Simulation summary

compound & space group & functional & remark & enthalpy of mixing ΔH$_{mix}$ from the Immm end members Sc$_{3}$In$_{2}$N$_{5}$ and Y$_{3}$In$_{2}$N$_{5}$ [meV atom⁻¹] \\
\hline
In$_{2}$Sc$_{2}$YN$_{5}$ & Imm2 & LDA & doubtful: it includes the strain energy of another functional's geometry & 18.01 \\